DFT results

Task: estimate the r2SCAN+rVV10 result for S substituting for O (5-fold site) in LaFeO3 in Imma (16.7% S) (remark: doubtful: the average over energy may be far from the value at the Fermi level itself, and can even change the other way).
Answer: density of states N(E) averaged over approximately E_F ± 0.4 eV 0.189 states/eV per atom and spin polarization near the Fermi level -57.24 %

Q: What does r2SCAN+SOC give for Hf at the Ca position (Hf_Ca) in rhombohedral Al₉CaY₂ in R3̄m (1 out of 4)?
A: The density of states N(E) averaged over approximately E_F ± 0.4 eV is 0.440 states/eV per atom.

Q: What does DFT-PBEsol give for orthorhombic F₈MgSrZn₂ in Cmmm?
A: The average volume per atom is 13.1 Å^3/atom.

Q: What does DFT (r2SCAN) give for tetragonal IrRhTi₄(101) in P4/mmm (d_slab = 5.8 Å)?
A: The density of states N(E) averaged over approximately E_F ± 0.2 eV is 0.971 states/eV per atom.

Task: estimate the DFT-PBEsol result for Pb substituting for Al in ScAu2Al in Fm-3m (1 in 8).
Answer: energy of substitution 1.01 eV

Q: What does DFT-PBEsol give for orthorhombic Ba₄CuMnSi₆ in Fmm2 (remark: not the ground state)?
A: The average volume per atom is 24.7 Å^3/atom.

Task: estimate the PBEsol+D3(BJ) result for a (110) film of SrCaAuAg (about 8 Å thick, with Zn for the outermost Ag).
Answer: calculated electronic band gap 0.00 eV

Q: What does hybrid DFT (HSE06) give for C at the S position (C_S) in orthorhombic InS (indium monosulfide) in Pnnm (25% C substitution)?
A: The calculated largest E_g near the Fermi energy is 1.347 eV and the calculated HOMO-LUMO energy gap ΔE_HL is 1.347 eV.
As measured, undoped InS (β, orthorhombic, Pnnm) has a band gap of 2.07 eV (indirect).